compound	space group	case	theory	result	experiment
MgIrCuGa	F-43m, cubic	-	DFT-HSE06	minimum optical phonon frequency ω_min at the Γ point (imaginary modes negative) 109.5 cm⁻¹	-
MgAcGeBr	R-3m, rhombohedral	at 1.5 GPa	rVV10	minimum optical phonon frequency ω_min at the Γ point (imaginary modes negative) 38.14 cm⁻¹	-
Cs2HgSe2	I4/mmm	-	DFT-r2SCAN	minimum optical phonon frequency ω_min at the Γ point (imaginary modes negative) 10.61 cm⁻¹	-
In2Ga2AsP2Sb	P2, monoclinic	at 2 GPa	SevenNet-l3i5 (machine-learned potential)	minimum optical phonon frequency ω_min at the Γ point (imaginary modes negative) 61.18 cm⁻¹	-
LaNiPtGa	R3m, rhombohedral	-	DFT-HSE06	minimum optical phonon frequency ω_min at the Γ point (imaginary modes negative) 82.87 cm⁻¹	-
In2PbBr2I2	C2/m	+0.8% biaxial strain in the (100) plane	DFT-r2SCAN	minimum optical phonon frequency ω_min at the Γ point (imaginary modes negative) 23.11 cm⁻¹; one-third of the trace of the high-frequency dielectric tensor 5.846; n_∞ (orientational average) 2.418	-
PdSn	P63/mmc, hexagonal	keeping the AuSn lattice	DFT-PBEsol	minimum optical phonon frequency ω_min at the Γ point (imaginary modes negative) 66.59 cm⁻¹; phonon-limited basal-plane resistivity at 300 K 11.18 μΩ-cm; phonon-induced electrical resistivity in the c direction at 300 K 28.90 μΩ-cm; electron-phonon coupling parameter 0.591; mean free path l_e of conduction electrons at 300 K 7.490 nm	-
C2HgN2	I-42d, tetragonal	at 1.5 GPa	r2SCAN+D3(BJ)	minimum optical phonon frequency ω_min at the Γ point (imaginary modes negative) 40.18 cm⁻¹	-
MnCoNiTl	F-43m, cubic	keeping the MnCoNiSn lattice	DFT-HSE06	minimum optical phonon frequency ω_min at the Γ point (imaginary modes negative) 172.3 cm⁻¹	-
Mg2Hf2AsP3	Pm	at 6 GPa	MACE-MPA-0 (machine-learned potential)	minimum optical phonon frequency ω_min at the Γ point (imaginary modes negative) 60.55 cm⁻¹	-
Y2Ge2O7	C2/m	-	r2SCAN+D3(BJ)	minimum optical phonon frequency ω_min at the Γ point (imaginary modes negative) 37.73 cm⁻¹; one-third of the trace of the high-frequency dielectric tensor 3.274; n_∞ (orientational average) 1.810	Y2Ge2O7 (P41212): refractive index = 1.84
2H-CuAlO2	P63/mmc	-0.8% biaxial strain in the (10-10) plane	rigid-ion Morse (force field)	minimum optical phonon frequency ω_min at the Γ point (imaginary modes negative) -99.95 cm⁻¹	-
TaMoN	P4/nmm, tetragonal	-	DFT-HSE06	minimum optical phonon frequency ω_min at the Γ point (imaginary modes negative) 116.7 cm⁻¹	-
gamma-N	-	at 2 GPa	CHGNet 0.3.0+D3(BJ) (machine-learned potential)	minimum optical phonon frequency ω_min at the Γ point (imaginary modes negative) -46.98 cm⁻¹	-
geikielite (MgTiO3)	-	-3.6% uniaxial deformation along [1-100], cell otherwise fixed	DFT-r2SCAN	minimum optical phonon frequency ω_min at the Γ point (imaginary modes negative) 233.7 cm⁻¹; one-third of the trace of the high-frequency dielectric tensor 4.378; n_∞ (orientational average) 2.092	unstrained MgTiO3 (geikielite (hexagonal), R-3): refractive index = 2.19 (mean index)
Mg6HfO8	Fm-3m, cubic	-	PET-OMat-S (machine-learned potential)	minimum optical phonon frequency ω_min at the Γ point (imaginary modes negative) 143.8 cm⁻¹; average lattice thermal conductivity at 300 K 6.794 W m⁻¹ K⁻¹; mean κ_lat of the monoisotopic crystal at T = 300 K 6.857 W m⁻¹ K⁻¹	-